Simulation summary

Within HSE06, a magnesium atom occupying an aluminum lattice site complexed with a magnesium atom occupying an aluminum lattice site in theta-aluminum(III) oxide (charge +1, spin 3/2, on the Al site with 4 O at a mean 1.77 Å and the Al site with 6 O at a mean 1.93 Å, about C1 symmetry, nucleus: O with 1 Al at 1.88 Å and 2 Mg at 1.91 to 2.06 Å, with the most spin) is found to have a site-projected net spin of p character (PAW sphere) of 0.679 electrons.